{"formula": "La3Si2", "sg": "P4/mbm", "xc": "revTPSS", "net spin moment [μB per atom]": 0.00}
{"formula": "BaYb2CuO5", "sg": "Pnma", "xc": "HSE06+D3", "net spin moment [μB per atom]": 0.33}
{"formula": "B1 CeN", "xc": "revTPSS", "net spin moment [μB per atom]": 0.15}
{"formula": "thiospinel MnCr2S4", "xc": "revTPSS", "net spin moment [μB per atom]": 0.14, "observed": "saturation moment per atom = 0.186 μB (spinel, low temperature, canted Mn sublattice)"}
{"formula": "MoF5", "sg": "C2/m", "xc": "r2SCAN+U+rVV10", "net spin moment [μB per atom]": 0.00}
{"formula": "L12 ScRh3", "xc": "revPBE", "net spin moment [μB per atom]": 0.00}
{"formula": "TaCl3", "sg": "C2/m", "xc": "r2SCAN-L", "net spin moment [μB per atom]": 0.00}
{"formula": "BiMnO3", "sg": "C2/c", "xc": "AM05", "net spin moment [μB per atom]": 0.80, "observed": "saturation moment per atom = 0.72 μB (monoclinic perovskite)"}